α-Fe2O3 (R-3c) by r2SCAN+U -> electron effective mass mn* (density of states) 26 m₀, effective density of states in the conduction band at 300 K 3.3e+21 cm^-3, spacing of the two lowest conduction bands in the spin channel of the CBM 0.01 eV, mh* 1.8 m₀, hole DOS effective mass 5.9 m₀, effective DOS Nv (T = 300 K) 3.6e+20 cm^-3
Ba2Cu2NpSe5 (C2/m) by r2SCAN+rVV10 -> electron effective mass mn* (density of states) 4.4 m₀, effective density of states in the conduction band at 300 K 2.3e+20 cm^-3, spacing of the two lowest conduction bands in the spin channel of the CBM 0.03 eV, mh* 1.3 m₀, hole DOS effective mass 1.9 m₀, effective DOS Nv (T = 300 K) 6.5e+19 cm^-3
Cs3Pu(PO4)2 (C2/m, monoclinic) by r2SCAN -> electron effective mass mn* (density of states) 12 m₀, effective density of states in the conduction band at 300 K 1e+21 cm^-3, spacing of the two lowest conduction bands in the spin channel of the CBM 0.01 eV, absolute energy difference between the majority- and minority-spin conduction band edges 1.62 eV, hole DOS effective mass 21 m₀, effective DOS Nv (T = 300 K) 2.5e+21 cm^-3
C5H10Cl2CuN4 (P-1, triclinic) by r2SCAN+rVV10 -> electron effective mass mn* (density of states) 11 m₀, effective density of states in the conduction band at 300 K 9.2e+20 cm^-3, spacing of the two lowest conduction bands in the spin channel of the CBM 0.14 eV, absolute energy difference between the majority- and minority-spin conduction band edges 2.26 eV, mh* 37 m₀, hole DOS effective mass 15 m₀
spinel ZnCr2S4 by r2SCAN -> electron effective mass mn* (density of states) 0.21 m₀, effective density of states in the conduction band at 300 K 2.4e+18 cm^-3, spacing of the two lowest conduction bands in the spin channel of the CBM 0.63 eV, absolute energy difference between the majority- and minority-spin conduction band edges 0.61 eV, mh* 3.0 m₀, hole DOS effective mass 9.7 m₀
Ca2AlGeAs (P21/m) by r2SCAN -> electron effective mass mn* (density of states) 0.45 m₀, effective density of states in the conduction band at 300 K 7.5e+18 cm^-3, splitting between the lowest and second-lowest conduction bands 0.95 eV, mh* 0.27 m₀, hole DOS effective mass 0.55 m₀, effective DOS Nv (T = 300 K) 1e+19 cm^-3
Ag2AlGeS4 (I-4, tetragonal) by r2SCAN -> electron effective mass mn* (density of states) 3.9 m₀, effective density of states in the conduction band at 300 K 1.9e+20 cm^-3, spacing of the two lowest conduction bands in the spin channel of the CBM 1.29 eV, mh* 2.0 m₀, hole DOS effective mass 2.8 m₀, effective DOS Nv (T = 300 K) 1.2e+20 cm^-3
NaCoF6 (R-3m, rhombohedral) by r2SCAN+U -> electron effective mass mn* (density of states) 23 m₀, effective density of states in the conduction band at 300 K 2.8e+21 cm^-3, spacing of the two lowest conduction bands in the spin channel of the CBM 0.00 eV, mh* 4.1 m₀, hole DOS effective mass 4.2 m₀, effective DOS Nv (T = 300 K) 2.2e+20 cm^-3